DFT results

According to r²SCAN+rVV10, CdBe3Se2Te2 (space group R3m, no. 160) has a theoretical band-gap energy of 2.3 eV.

At the GGA-PBEsol level, NiAg3O6 (nickel silver oxide) (space group Cmmm, no. 65) (in the NiCu3O6 lattice) shows a theoretical band-gap energy of 0.0 eV.

According to HISS, Ba2PtCu intermetallic (space group R3m, no. 160) ((0001) biaxial strain, ε = -0.75%) has a mean atomic volume of 38 Å³/atom.

At the MACE-MPA-0 (machine-learned potential) level, Y3Ni2Zn3 intermetallic (space group P-62m, no. 189) shows a C44 of 40.32 GPa, a Poisson's ratio νH in the Hill approximation of 0.328, a longitudinal sound speed in the polycrystalline material of 4.137 km/s, a speed of sound (shear waves, polycrystal) of 2.093 km/s and a ΘD (elastic) of 258.4 K.

According to TASK, CSe2 (space group Cmce) has a theoretical minimum vertical band gap of 3.340 eV.

At the PET-MAD-S 1.6 (machine-learned potential) level, CaSnS3 (calcium tin sulfide) (space group Cmcm, no. 63) shows a bulk modulus B0 of 66 GPa.

At the PBE0 level, Pb3Zn4Se7 (space group Cm) shows a theoretical band-gap energy of 2.3 eV.

At the GGA-PBEsol level, Rb2AgYF6 (space group Fm-3m) shows a median energy of optical transitions of 12.86 eV.